Calculated properties

HSE06-D3(BJ)//r2SCAN+rVV10 with a CCSD(T) cluster correction run on OH-terminated α-cristobalite SiO2(101) with 4.9 OH nm⁻² as single silanols, reaction Ge-O-H* + ZnEt2 → Ge-O-ZnEt* + C2H6 (next cycle's ligand exchange; following O-H* + GeCl4 → O-GeCl3* + HCl and then O-GeCl3* + H2O → O-GeCl2(OH)* + HCl and then O-GeCl2(OH)* + H2O → O-GeCl(OH)2* + HCl and then O-GeCl(OH)2* + H2O → O-Ge(OH)3* + HCl; the grafted Ge is bonded to one O of the surface), simulation box cross-sectional area: 1.63 nm2 (remark: not checked against measurements) finished: reactant E_ad (negative for exothermic adsorption) = -0.79 eV
r2SCAN+rVV10 run on polar orthorhombic (Pca21) Hf0.75Zr0.25O2 with La on 6.25% of the cation sites and compensating vacancies on 1.56% of the O sites, stress-free, one quasi-random Hf23Zr7La2O63 cell, uniform polarization reversal through the tetragonal structure (remark: the tetragonal structure is distorted) finished: average anion displacement relative to the cations = 0.524 angstrom, Z* of an anion averaged over its travel = -1.95 e
r2SCAN with a full core hole run on Ga-Zn-O in the amorphous phase (Ga:Zn at. ratio 1:1), O atom (of a hydroxyl; neighbours Ga at 1.87 Å (which has 4 O), Zn at 2.00 Å (4 O); H at 0.966 Å; 0.97 Å from the defect) at interstitial H (charge +1; as a hydroxyl; nearest metals Ga at 2.4 Å, Zn at 2.6 Å, Ga at 3.2 Å, Zn at 3.4 Å and Zn at 3.6 Å) (remark: such values missed their lab check; a learned potential made the glass; includes a lasting rearrangement of the glass) finished: E_onset(with defect) − E_onset(without defect) for the same atom's O K-edge absorption = 1.68 eV, O K-edge XAS centroid shift vs. the same atom in the defect-free structure = 0.90 eV
HSE06+D3(BJ) run on near-interface W vacancy in the amorphous HfO2/monolayer WS2 stack, interface 2, 3.1 Å into the single-layer WS2, bonded to 6 S (remark: one site in one model; a broken-symmetry spin state) finished: total spin magnetic moment (q = +4) = 0.00 μ_B, closest S–S distance across the vacancy at charge +4 = 2.84 angstrom, highest Hirshfeld atomic spin density, on S, q = +4 = 0.48 μ_B
PBEsol ΔSCF on r2SCAN+rVV10 geometries run on hydroxylated monoclinic HfO2(-111), with 2.3 terminal OH, 2.3 bridging OH and 2.3 H2O per nm², C atom (bonded to 3 H and C) of intact adsorbed acetic acid, coverage 0.76 per nm² (remark: not checked against measurements; at best metastable, as a reacted form is lower) finished: C 1s core-level shift (CLS) from the line of C with bonds to 3 H and to C in gas-phase AcOH = -0.76 eV
LAK on r2SCAN geometries run on In-Ga-O in the amorphous phase (In:Ga at. ratio 3:1), Ga atom (bonded to 4 O; 3.73 Å from the defect) at an O vacancy holding two H (charge 0; as two H on metals; the missing O was bonded to 2 In and 2 Ga; nearest metals Ga at 1.8 Å, In at 2.3 Å, Ga at 2.5 Å, In at 2.6 Å and Ga at 3.5 Å) (remark: such values missed their lab check; a learned potential made the glass) finished: ⁷¹Ga quadrupole coupling C_Q (eQV_zz/h) = -10.8 MHz
PBEsol ΔSCF on r2SCAN+rVV10 geometries run on NH2/H-terminated Si(100)-(2×1) (one of each per dimer, all NH2 on the same side of the dimer row), O atom (bonded to 2 Si of the surface; O-surface Si 1.65 to 1.67 Å) of reacted RuO4 (split into ORu (on Si) and 3 × O (on Si)), adsorption density 0.85 nm⁻² (remark: its lab check passed, but had no case like this; other products may be lower) finished: O 1s core ionization energy (relative to the vacuum level of the surface with no adsorbate, calibrated using one experimental peak) = 535.43 eV
rev-vdW-DF2 run on interstitially dissolved N in the subsurface region of Ti5Si3(0001) terminated by Si and Ti, N in its lowest-energy position at 2.15–4.3 Å depth, 2.1 atoms nm⁻² finished: frozen-host frequency of the lowest-lying of the three vibrational modes of the nitrogen atom = 466 cm⁻¹, middle of the three vibrational frequencies of N (host atoms fixed) = 481 cm⁻¹, wavenumber ν̃ of the highest of three localised nitrogen vibrations in a static lattice = 487 cm⁻¹
ωB97X-D3(BJ) run on transition state for the gas-phase protolysis reaction Ni(CH2CHCH2)2 + HBr → Ni(CH2CHCH2)Br + CH3CHCH2, on the singlet potential energy surface finished: length of the developing hydrogen–carbon bond = 1.70 angstrom, Mayer bond order of the forming H-C bond = 0.20
DD-r2SCAN run on ZB GaAs, substitutional technetium on the gallium site, minimum-energy configuration at every charge state finished: charge-state transition level (+/0) referenced to the VBM = 0.19 eV, shift per unit pressure of the (+1/0) defect level measured from the valence band edge, E_T − E_V = -16 meV/GPa, d[E_C − ε(+1/0)]/dP = 129 meV/GPa
binary-encounter-Bethe (BEB) theory on G0W0 levels//ωB97X-D3(BJ) run on gaseous GeMe3(OPh), name: trimethyl(phenoxy)germane (remark: this method missed its lab check) finished: peak total electron-impact ionisation cross-section = 28.9 Å²
r²SCAN run on SiGe:Cd (F-43m, N_Cd = 7.3×10²⁰ cm⁻³, 3.12% of Si sites), long-range-ordered alloy, regularly spaced neutral dopants, constrained to the pristine r2SCAN cell, no SO coupling (remark: not checked against measurements; its carriers are neither clearly free nor bound) finished: ΔE_CBM (doped minus undoped, host cores aligned) = 0.075 eV, Bloch character retained by the conduction band edge = 97 %, Cd contribution to the conduction band minimum = 0.9 %
r²SCAN run on C diffusion along the Σ17 (410)[001] symmetric tilt grain boundary in fcc Ag (remark: this method missed its lab check) finished: Q along [001] (formation + migration) = 0.35 eV, Q along [1-40] (formation + migration) = 0.96 eV, minimum activation energy over directions, referenced to bulk diffusion = -0.50 eV, segregation-corrected activation energy difference, Q_gb + E_seg − Q_bulk (easiest direction) = -1.13 eV
r²SCAN run on NiGa (100) surface (Pm-3m), Ga termination, outermost surface Ga site, 17.3 Å slab with Ni-terminated back face, cleaved at a 1.44 Å interplanar gap, geometry optimized with 1×1 periodicity (remark: r2SCAN probably overstates the clean faces' magnetism) finished: outward displacement from the ideal bulk position = 0.02 angstrom, in-plane displacement from the bulk position = 0.00 angstrom, Bader charge = 0.19 e, shortest gallium-nickel distance = 2.493 angstrom
DD-PBE0 on HSE06 geometries run on α-Al2O3 (R-3c), Hf on Al's site next to Zr on Al's site, charge -1, spin 1/2, about C1 symmetry, nucleus: Zr with 6 O at 2.08 to 2.23 Å, part of the defect and with the most spin (remark: not checked against measurements) finished: e²qQ/h (⁹¹Zr) = 30.6 MHz
HSE06 on r2SCAN geometries run on In-Ga-O in the amorphous phase (In:Ga at. ratio 1:1), H atom (of a hydroxyl; nearest O at 1.110 and 1.260 Å; its O has Ga at 1.83 Å (which has 4 O), In at 2.16 Å (6 O), In at 2.26 Å (7 O)) at interstitial H (charge +1; as a hydroxyl; nearest metals Ga at 2.4 Å, Ga at 2.5 Å, In at 2.6 Å, In at 2.6 Å and In at 2.7 Å) (remark: such values missed their lab check, which had only other elements; a learned potential made the glass) finished: ²H quadrupolar coupling constant (C_Q) = 0.053 MHz, electric field gradient asymmetry parameter = 0.22
r2SCAN+rVV10 run on bare (010) β-Ga2O3, surface O atom (bonded to 3 Ga; level with the adsorbate-free surface's top heavy atom) beside reacted HCl (split into Cl (on Ga) and H (on O)), adsorption density 0.73 nm⁻² (remark: the surface is metastable, as it has a lower form; other products may be lower) finished: distance from O to its nearest bonded Ga neighbour = 1.80 angstrom, longest O–Ga bond = 2.06 angstrom
r2SCAN+rVV10 run on solid MgCl2 (R-3m), etch reaction MgCl2(s) + 2 SMe2(g) → MgCl2(SMe2)2(g) finished: overall reaction energy per atom removed = 0.71 eV
PBEsol on HSE06 geometries run on cubic BN, pair made of substitutional silicon on the boron site and substitutional oxygen on the nitrogen site, charge +1, spin 1/2, about Cs symmetry, nucleus: N with 4 B at 1.51 to 1.57 Å, 1.51 Å from the atom with the most spin, mean of 2 alike (remark: this charge is never the stable one) finished: ¹⁴N isotropic hyperfine coupling constant = 3.68 MHz, dipolar hyperfine coupling T of ¹⁴N (A∥ = A_iso + 2T) = 1.62 MHz, C_Q(¹⁴N) = 0.24 MHz, integrated spin magnetization in the atom's Voronoi volume = 0.033 electrons
RPBE on r2SCAN+rVV10 geometries run on Y/h-BN free-standing monolayer with a pentagon-heptagon grain boundary, tilt angle 21.8°, homoelemental N-N bonds (one Y atom) (remark: the same calculation in r2SCAN+rVV10 missed its lab check; the highest hop lies on one face, not in the crossing) finished: E_TS − E_free atom for penetration through the sheet = 0.55 eV, E_TS for penetration vs. adatom on the pristine sheet = 0.49 eV
G0W0@ωB97X-D3(BJ)//ωB97X-D3(BJ) run on gaseous W(CO)4(PH3), name: tetracarbonyl(phosphine)tungsten (remark: not checked against measurements) finished: ionisation energy of occupied level 1, counted from the highest, degenerate levels grouped = 7.7 eV, ionisation energy of occupied level 2, counted from the highest, degenerate levels grouped = 7.8 eV, ionisation energy of occupied level 3, counted from the highest, degenerate levels grouped = 11.8 eV, ionisation energy of occupied level 4, counted from the highest, degenerate levels grouped = 13.5 eV, ionisation energy of occupied level 5, counted from the highest, degenerate levels grouped = 14.1 eV, ionisation energy of occupied level 6, counted from the highest, degenerate levels grouped = 14.4 eV
r2SCAN on HSE06 geometries run on rutile TiO2 (P42/mnm), substitutional cobalt on the titanium site, charge +2, spin 3/2, about Cs symmetry, nucleus: O with 3 Ti at 1.91 to 2.01 Å, 4.36 Å from the atom with the most spin, mean of 2 alike (remark: a lower, rearranged state exists; in a test radical the isotropic part was over 25% off the all-electron value) finished: isotropic hyperfine interaction with the oxygen-17 nucleus = -1.35 MHz, uniaxial hyperfine constant b of the oxygen-17 nucleus (A∥ = a + 2b) = -1.21 MHz
rev-vdW-DF2 run on N2(ads) on Mo(110) with an initial EtCp coverage of 2.3 per nm², slab area 1.75 × 10⁻¹⁴ cm² per cell (remark: this method missed its lab check on clean surfaces) finished: adsorption energy (negative values indicate binding) = -1.37 eV
PBEsol ΔSCF on r2SCAN+rVV10 geometries run on bare Ge(100), with buckled dimers (p(2×2)), C atom (in C8H13Pt; bonded to H, 2 C and Pt; one of 4 alike) of reacted Pt(MeCp)Me3 (split into C8H13Pt (on Ge) and CH3 (on Ge)), coverage 0.78 per nm² (remark: not checked against measurements; other products may be lower) finished: core-level C 1s binding-energy shift (relative to C bonded to H, 2 C and Pt in gaseous Pt(MeCp)Me3, a mean over 4 such atoms) = -0.82 eV
HSE06 ΔSCF run on HfO2/SiO2/(110) Si heterostructure, Hf atom (bonded to 6 O at 2.03 to 2.27 Å; 2.2 Å from the defect's centre; 3.2 Å into the amorphous HfO2 from the SiO2/HfO2 interface nearest the channel's upper face) at an O vacancy (charge +2; 2.9 Å into the amorphous HfO2 from the SiO2/HfO2 interface nearest the channel's upper face) in a stack (remark: atoms' shifts narrowly missed their lab check; one small model of the interface; atoms move off their sites; the defect has rebonded away from its first site; without the defect, a final state kept from drawing electrons into an empty level; a final state kept from drawing electrons into an empty level; the frozen core made Hf's shifts 21% too large in test molecules) finished: Hf 4f binding energy shift with respect to the same atom without the defect = 0.73 eV
r2SCAN-D4/SMD//B3LYP-D4 with no outer waters run on complexation reaction [Au(C2H8NO)(OH)(H2O)2]³⁺ + C2H7NO = [Au(C2H7NO)2(H2O)]³⁺ + 2 H2O in water, ligand, in any protonation state: ethanolamine (remark: the same calculation in ωB97M-V/SMD missed its lab check; the method's mean absolute error on like measurements is 10.1 log units; a structure keeps a stray imaginary mode) finished: log K for binding at 25 °C = 19.4
ωB97M-V//PBE0-D3(BJ) run on gas-phase reaction CH2CCHNCH2 → CH2NCHCCH + H (remark: not checked against measurements) finished: ΔH_298K of reaction = 353.9 kJ mol⁻¹
transition-state theory on r2SCAN+rVV10 run on single Pt adatom on the Zn(0001) surface (remark: this method missed its lab check on barriers; the adatom is metastable, as it's lower once it enters or rearranges the surface; the prefactor is assumed, and may be tenfold off; only a scale, as the barrier is under 3 kT) finished: per-path rate constant for hopping in the lowest-barrier direction at 25 °C = 3.3e+12 s⁻¹, per-path rate constant for hopping in the lowest-barrier direction at 100 °C = 4.7e+12 s⁻¹, per-path rate constant for hopping in the lowest-barrier direction at 250 °C = 7.6e+12 s⁻¹, per-path rate constant for hopping in the lowest-barrier direction at 400 °C = 1.1e+13 s⁻¹
LAK on r2SCAN geometries run on In-Ga-O in the amorphous phase (In:Ga at. ratio 2:1), In atom (bonded to 6 O at 2.08 to 2.56 Å), defect-free, melt-quenched sample 3 (remark: such values missed their lab check, which had only other elements; a learned potential made the glass) finished: ¹¹⁵In quadrupolar coupling constant C_Q = -181 MHz
harmonic transition-state theory on RPBE//rev-vdW-DF2 run on surface reaction Rh(hfac)(CO)2* -> Rh(hfac)(CO)* + CO* over the (211) facet of Rh precovered with 5.6 Al per nm², 1.78 nm² cell, hfac: hexafluoroacetylacetonate (remark: may be too fast, as any rise to the separated fragments isn't counted) finished: log10 of the reaction probability per incident gas molecule at 300 °C = 0.0
r2SCAN on r2SCAN+rVV10 geometries run on pristine Cu(100), intact adsorbed C2H4, adsorption density 0.99 nm⁻² finished: surface work function in the presence of the adsorbate = 4.10 eV
ωB97X-D3(BJ) run on the gas-phase protolysis TiBr4 + CH3C(O)OH → Ti(CH3C(O)O)Br3 + HBr finished: distance between the newly bonded Ti and O atoms in the first product = 1.99 angstrom, BO_Mayer(Ti–O) of the new bond in product 1 = 1.26, Hirshfeld partial charge on the Ti atom of the first product = 0.39 e, d(H–Br) of the new bond in the second product = 1.42 angstrom, MBO of the newly formed H–Br bond in product 2 = 0.99